{"compound": "C9H4I2OS2", "space_group": "P2_1/c", "method": "r2SCAN+rVV10", "atomic volume [Å³ per atom]": 16.1}
{"compound": "C10H7ClO", "space_group": "Pna21", "method": "r2SCAN+rVV10", "atomic volume [Å³ per atom]": 10.0}